We ran r2SCAN+U on BaNiCo2Cl8 (P-3) and found that its nearest-neighbour bond length d(Co–Cl) is 2.27 Å, its nearest-neighbour bond length d(Ni–Cl) is 2.40 Å and its nearest-neighbour bond length d(Ba–Cl) is 3.41 Å.

We ran r2SCAN+rVV10 on ZrF (R-3m) and found that its nearest-neighbour bond length d(Zr–F) is 2.27 Å.

When Ru3Nd2Ge5 (Ibam) is calculated with DFT-r2SCAN, the nearest-neighbour bond length d(Ru–Ge) is 2.45 Å and the nearest-neighbour bond length d(Nd–Ge) is 3.00 Å.

When C12H14CdN4O7S (Cc) is calculated with r2SCAN+rVV10, the nearest-neighbour bond length d(O–H) is 0.98 Å, the nearest-neighbour bond length d(C–H) is 1.08 Å, the nearest-neighbour bond length d(O–N) is 1.23 Å, the nearest-neighbour bond length d(C–N) is 1.33 Å, the NN C–C separation is 1.39 Å and the nearest-neighbour bond length d(C–S) is 1.81 Å.

We ran DFT-r2SCAN on PbPuAs2O8 (C2/m) and found that its nearest-neighbour bond length d(As–O) is 1.65 Å, its nearest-neighbour bond length d(Pu–O) is 2.17 Å and its nearest-neighbour bond length d(Pb–O) is 2.52 Å.

When AgYSrBr6 (P-31c) is calculated with r2SCAN+rVV10, the nearest-neighbour bond length d(Y–Br) is 2.80 Å, the nearest-neighbour bond length d(Ag–Br) is 2.86 Å and the nearest-neighbour bond length d(Sr–Br) is 3.04 Å.

We ran r2SCAN+rVV10 on VNi2Te2Se (P21/m) and found that its nearest-neighbour bond length d(Ni–Se) is 2.33 Å, its nearest-neighbour bond length d(Ni–Te) is 2.47 Å and its nearest-neighbour bond length d(V–Se) is 2.50 Å.

When AlFe2Y2 (Immm) is calculated with DFT-r2SCAN, the NN Fe–Fe separation is 2.49 Å, the nearest-neighbour bond length d(Fe–Al) is 2.58 Å and the nearest-neighbour bond length d(Y–Fe) is 3.01 Å.

When Ce4Mn4O11 (Pm) is calculated with r2SCAN+U, the nearest-neighbour bond length d(Mn–O) is 1.93 Å and the nearest-neighbour bond length d(Ce–O) is 2.30 Å.

When Fe4Sr2Ba2O11 (Cmmm) is calculated with r2SCAN+U, the nearest-neighbour bond length d(Fe–O) is 1.89 Å, the nearest-neighbour bond length d(Sr–O) is 2.66 Å and the nearest-neighbour bond length d(Ba–O) is 2.78 Å.

We ran r2SCAN+rVV10 on C7H7IO3 (P21/c) and found that its nearest-neighbour bond length d(C–H) is 1.08 Å, its nearest-neighbour bond length d(C–O) is 1.21 Å and its nearest-neighbour bond length d(C–I) is 2.16 Å.

We ran r2SCAN+rVV10 on C11H9Cl2N3O4 (P-1) and found that its nearest-neighbour bond length d(H–O) is 0.99 Å, its nearest-neighbour bond length d(H–N) is 1.04 Å, its nearest-neighbour bond length d(C–H) is 1.08 Å, its nearest-neighbour bond length d(C–N) is 1.15 Å, its nearest-neighbour bond length d(C–O) is 1.22 Å and its NN C–C separation is 1.36 Å.